Simulation summary

FrBiBr$_{6}$ (R$\bar{3}$, No. 148), (11$\bar{2}$0) plane strained biaxially by +0.75%
functional: PET-MAD-S 1.6 (machine-learned potential)
energy relative to the unstrained cell: 0.446 meV/atom
mean in-plane stress, positive in tension: -0.033 GPa

rhombohedral bismuth selenide (R$\bar{3}$m, No. 166), uniaxial strain ∥ [0001]: -4.5%
functional: r²SCAN+D3(BJ)
energy relative to the unstrained cell: 6.120 meV/atom
uniaxial stress, positive in tension: -1.551 GPa

BaCa2Br6 (P-31m), +2.4% uniaxial strain along [0001], other dimensions held
functional: DFT-PBEsol
energy relative to the unstrained cell: 1.415 meV/atom
uniaxial stress, positive in tension: 0.522 GPa

H4SnP2F2 (C2/m), -2% biaxial strain in the (001) plane
functional: rVV10
energy relative to the unstrained cell: 2.384 meV/atom
mean in-plane stress, positive in tension: -1.349 GPa

MgZrZn (P4/nmm, No. 129), (001) plane strained biaxially by +2.4%
functional: DFT-HSE06
remark: doubtful
energy relative to the unstrained cell: 4.472 meV/atom

monoclinic hafnium oxide, ε$_{biax}$ = +2% in the (010) plane, all other strains zero
functional: DFT-PBEsol
energy relative to the unstrained cell: 11.35 meV/atom
mean in-plane stress, positive in tension: 8.417 GPa

Hf$_{2}$Pd$_{3}$Ag (P4mm, No. 99), uniaxial strain ∥ [001]: +1%
functional: PET-OMat-S (machine-learned potential)
energy relative to the unstrained cell: 0.884 meV/atom
uniaxial stress, positive in tension: 1.576 GPa

GeAsSe (Pnna, No. 52), uniaxial strain ∥ [010]: +2.25%
functional: PET-OMat-S+D3(BJ) (machine-learned potential)
energy relative to the unstrained cell: 1.823 meV/atom
uniaxial stress, positive in tension: 1.036 GPa